Calculated properties

1. GeO$_6$PbSi [P2]: HSE06@PBE calculated band gap 3.31 eV
2. GaAl3O6 [R3], +1.5% biaxial strain in the (0001) plane: DFT (LDA) energy relative to the unstrained cell 6.638 meV/atom, mean in-plane stress, positive in tension 8.120 GPa
3. NbO$_4$V [Cmmm]: PBE+U net moment 0.32 μB per atom
4. B3SbP2 [Cc]: revTPSS hole mass (harmonic mean over directions) 0.289 m_e